Computed values

amorphous Al2O3 film surface with an areal OH density of 7.2/nm², Mo(C6H6)2 adsorbed on a full inhibitor layer of (dimethylamino)trimethylsilane (bound by SiMe3(NMe2) + H* → SiC3H9* + C2H7N; 2.7 per nm²), less one molecule per cell,, at a gas pressure of 10 Pa, in a 1.11 nm² simulation cell by transition-state theory on rev-vdW-DF2//r²SCAN+rVV10 (remark: not checked against measurements; a structure isn't fully relaxed; one patch of a glass that a learned potential made; the slab has a lower form; with estimated vibrations) -> log10 of the fractional coverage of physisorbed or chemisorbed intact molecules in equilibrium with the gas at 250 °C, not counting reactions -5.3
bare Mo(110), MoCl5 adsorbed on a full inhibitor layer of 1-octanethiol (bound by OctSH → C8H17S* + ½ H2; 5.9 per nm²), 1.54 nm² cell, gas at 10 Pa by transition-state theory on optB88-vdW//r²SCAN+rVV10 (remark: not checked against measurements; the adsorbed precursor is ionized, so this holds only at about one per cell; with estimated vibrations) -> log10 of the fractional coverage of physisorbed or chemisorbed intact molecules in equilibrium with the gas at 400 °C, not counting reactions -4.9
bare C54-TiSi2(001), tricarbonyl(trimethylenemethane)ruthenium adsorbed on a full inhibitor layer of acetylacetone (enol) (bound by Hacac → C5H7O2* + H*; 2.6 per nm²), less one molecule per cell,, 1.57 nm² cell, gas at 10 Pa by transition-state theory on r²SCAN+rVV10 (remark: not checked against measurements; the slab has a lower form; with estimated vibrations) -> log10 of the fractional coverage of physisorbed or chemisorbed intact molecules in equilibrium with the gas at 250 °C, not counting reactions -0.2
clean (110) surface of tungsten, MoCl5 adsorbed on a full inhibitor layer of trimethoxy(propyl)silane (bound by Si(nPr)(OMe)3 → SiC5H13O2* + CH2O* + ½ H2; 2.0 per nm²), less one molecule per cell,, at a gas pressure of 10 Pa, in a 1.48 nm² simulation cell by transition-state theory on rev-vdW-DF2//r²SCAN+rVV10 (remark: not checked against measurements; its electronic state is in doubt; the reference layer relaxed to a lower form; with estimated vibrations) -> log10 of the fractional coverage of physisorbed or chemisorbed intact molecules in equilibrium with the gas at 400 °C, not counting reactions 0.0
bare Ru(0001), tricarbonyl(2,3-dimethylbutadiene)ruthenium adsorbed on a full inhibitor layer of aniline (bound by aniline → C6H6N* + ½ H2; 1.9 per nm²), less one molecule per cell,, 1.57 nm² cell, gas at 10 Pa by transition-state theory on optB88-vdW//r²SCAN+rVV10 (remark: not checked against measurements; with estimated vibrations) -> log10 of the fractional coverage of physisorbed or chemisorbed intact molecules in equilibrium with the gas at 250 °C, not counting reactions 0.0
amorphous SiO2 film surface with an areal OH density of 4.1/nm², imidazole adsorbed, at a gas pressure of 10 Pa, in a 1.45 nm² simulation cell by transition-state theory on optB88-vdW//r²SCAN+rVV10 (remark: not checked against measurements; one patch of a glass that a learned potential made; the slab has a lower form) -> log10 of the fractional coverage of physisorbed or chemisorbed intact molecules in equilibrium with the gas at 250 °C, not counting reactions -0.1
amorphous HfO2 film surface with an areal OH density of 6.7/nm², H2O adsorbed on a full inhibitor layer of (dimethylamino)trimethylsilane (bound by SiMe3(NMe2) + H* → SiC3H9* + C2H7N; 2.5 per nm²), at a gas pressure of 10 Pa, in a 1.19 nm² simulation cell by transition-state theory on optB88-vdW//r²SCAN+rVV10 (remark: r2SCAN+rVV10 missed its lab check on layers' densities and losses; one patch of a glass that a learned potential made) -> log10 of the fractional coverage of physisorbed or chemisorbed intact molecules in equilibrium with the gas at 250 °C, not counting reactions -3.7
clean (100)-oriented TiN surface, ethanol adsorbed, at a gas pressure of 10 Pa, in a 1.16 nm² simulation cell by transition-state theory on r²SCAN+rVV10 (remark: not checked against measurements) -> log10 of the fractional coverage of physisorbed or chemisorbed intact molecules in equilibrium with the gas at 250 °C, not counting reactions -4.5